Computed values

transition-state theory on rev-vdW-DF2//r²SCAN+rVV10 (no better than guessing on published processes) gives the initial uptake of Hf(NO3)4 with no inhibitor on TiN(111) bearing a full monolayer of O on the next N sites, one third of them capped with H, vs. amorphous SiO2 at 4.1 OH/nm² (at 10 Pa precursor) (remark: this method missed its lab check on sticking probabilities; first steps on ideal surfaces, not a film's selectivity; one patch of a glass that a learned potential made; the limits are for a further step that takes 1 s or no time; the slab has a lower form; this approach missed its lab check on selectivity; uptake on oxidised TiN is rough) a lower limit of log10(uptake rate on oxidized TiN / uptake rate on SiO2) at 150 °C of 0.8 and an upper bound of the log10 uptake-rate ratio of oxidised TiN to SiO2 at 150 °C of 4.7.